formula, symmetry, theory, calculated bandgap [eV], expt.
magnesium telluride, Fm-3m, r2SCANh, 1.43, MgTe (phase not stated): band gap = 3.5 eV (approximate value)
Ga2Ge2SeS, R3m, hybrid DFT (HSE06), 0.94, -